Computed values

- adsorbate-free α-Al2O3(0001), band of the antisymmetric C-H stretch of CH3 bonded to Si (the lower in wavenumber of 2 such; 2 modes per cell) at the reacting site after the step SiMe3(NMe2) → SiMe3* + NMe2*, supercell cross-section 1.4 nm²: rev-vdW-DF2 (remark: the product may have lower forms) mean length of the stretching bonds 1.104 Å